Relaxed structures from a DFT study of the aqueous cleavage of the Si-Si bond of SiH(SiH3)F-SiH3 (a cluster model of silicon) by acid hydrolysis with H3O⁺; 3 further explicit waters

They can include metastable forms and fragments. Learned potentials proposed many of the starting structures.

The reactants' complex (1 F, 16 H, 4 O and 3 Si atoms, charge +1, singlet), relaxed in B3LYP-D4 in a continuum of water:
24
pbc="F F F"
F 1.811 -0.342 0.548
Si 1.529 1.292 0.502
Si 0.992 1.895 -1.709
Si -0.148 1.803 2.072
O 0.932 -1.822 -1.843
O -2.753 0 -0.835
O -1.207 -2.022 -0.421
O -0.229 -1.918 1.958
H 2.819 1.91 0.905
H 2.054 1.447 -2.646
H 0.89 3.377 -1.751
H -0.307 1.305 -2.116
H -1.447 1.21 1.668
H 0.226 1.301 3.419
H -0.279 3.283 2.116
H 1.214 -2.656 -2.253
H 1.626 -1.606 -1.197
H -0.385 -1.954 -1.026
H -2.386 0.569 -1.532
H -2.791 0.569 -0.049
H -1.801 -1.203 -0.579
H -0.86 -1.996 0.541
H -0.2 -2.775 2.412
H 0.701 -1.669 1.817

The products' complex (1 F, 16 H, 4 O and 3 Si atoms, charge +1, singlet), relaxed in B3LYP-D4 in a continuum of water:
24
pbc="F F F"
F 2.621 -2.503 0.48
Si 1.052 -2.052 0.533
Si 0 -2.973 -1.358
Si -2.437 0.16 0.237
O 1 -0.407 0.538
O 0.799 1.546 2.195
O 0.959 1.214 -1.552
O 0.72 3.192 0.348
H 0.562 -2.488 1.856
H 0.467 -4.369 -1.551
H 0.349 -2.161 -2.552
H -1.471 -2.965 -1.167
H -2.009 1.408 0.914
H -1.763 0.05 -1.079
H -3.907 0.189 0.034
H -2.083 -1.01 1.076
H 1.025 0.127 -0.31
H 1.73 1.233 -2.141
H -0.042 1.515 2.686
H 0.871 0.684 1.655
H 0.194 1.047 -2.128
H 0.768 2.59 -0.435
H 0.725 2.318 1.445
H -0.131 3.655 0.276

An intermediate (1 F, 16 H, 4 O and 3 Si atoms, charge +1, singlet), relaxed in B3LYP-D4 in a continuum of water:
24
pbc="F F F"
F 2.215 -1.115 -0.567
Si 0.536 -1.419 -0.276
Si -0.428 -0.075 -1.942
Si 0.369 -0.718 1.958
O 1.07 2.424 0.208
O -3.576 -0.137 0.549
O 3.175 1.292 -0.413
O -1.685 -2.029 0.146
H 0.571 -2.874 -0.529
H -1.128 -0.921 -2.945
H -1.423 0.854 -1.346
H 0.606 0.73 -2.647
H 0.205 -1.886 2.863
H -0.802 0.178 2.131
H 1.593 0.021 2.368
H 2.287 1.828 -0.122
H 0.843 3.144 -0.405
H 1.095 2.829 1.092
H -4.474 -0.402 0.293
H -3.374 0.624 -0.02
H 3.842 1.375 0.294
H 2.921 0.328 -0.481
H -2.031 -2.693 -0.471
H -2.409 -1.357 0.263
